Computed values

With HSE03, we obtain for La2Si3N4O3(100) surface [P-42_1m] (t_film = 7.8 Å) a calculated Eg^dir of 2.549 eV.
With optB88-vdW, we obtain for HfMo2Si6(001) surface [C222] (t_film = 13.0 Å) (remark: doubtful: it includes the strain energy of another functional's geometry) a surface energy of 2.10 J/m².
Calculations on PNbS4 [I-4] with DFT-PBEsol yield a lattice parameter along the a axis of 5.588 Å, a cell parameter along the c axis of 9.458 Å, a ρ of 2.835 g/cc, a ⟨dNN⟩ of 2.165 Å and a minimum distance between any two atoms of 2.135 Å.
Experiment gives bulk Fe (phase not stated) a band gap of 0 eV (a metal, no gap). With DFT-PBE, we obtain for ε-elemental iron(0001) surface (t_film = 9.5 Å) (remark: doubtful) a calculated energy gap of 0.00 eV.
With rSCAN, we obtain for Cs2NbSbO6 [Fm-3m] (remark: doubtful: it includes the strain energy of another functional's geometry) an enthalpy of mixing ΔH_mix from the Pm-3m end members CsSbO3 and CsNbO3 of -37.14 meV atom⁻¹.
With DFT-PBE, we obtain for aluminium metaphosphate [Cc] an average bond length from Al to its 6 closest atoms of 1.906 Å.
With DFT-PBE, we obtain for SnSi3CGe3(010) surface [Cm] (t_film = 5.8 Å) (remark: doubtful: it includes the strain energy of another functional's geometry) a surface energy of 0.94 J/m².
Calculations on TaTiRu2(110) surface [P4/mmm] (t_film = 4.4 Å) with DFT-r2SCAN yield a work function Φ of 4.34 eV.
With DFT (LDA), we obtain for Ge2SSe(010) surface [Cm] (t_film = 5.8 Å) (remark: doubtful: it includes the strain energy of another functional's geometry) a surface energy of 0.55 J/m².
Calculations on RuNiGeSi(001) surface [P2_1/m] (t_film = 6.5 Å) with DFT-PBE yield a work function Φ of 4.65 eV.
In experiments on bulk MgTe (β, wurtzite, P63mc), the band gap is 3.49 eV (direct). With HSE06@PBE, we obtain for the (10-10) surface of wurtzite MgTe [P63mc] (4.0 Å film) a calculated Eg^dir of 3.599 eV.
Calculations on nickel monosilicide(100) surface [Pmmn] (t_film = 7.4 Å) with DFT-PBE yield an electronic density of states near the Fermi level (within about 0.2 eV) of 0.443 states/eV per atom.